First-principles data

Compound & Symmetry & System & Functional & Result \\
\hline
TiAl5 & C2/m & (100) surface, 11.7 Å film & EAM (force field) & surface energy σ 0.79 J/m² \\
W5Sn & Cmmm & - & r2SCAN & DOS within ~0.4 eV of EF 0.668 states/eV per atom \\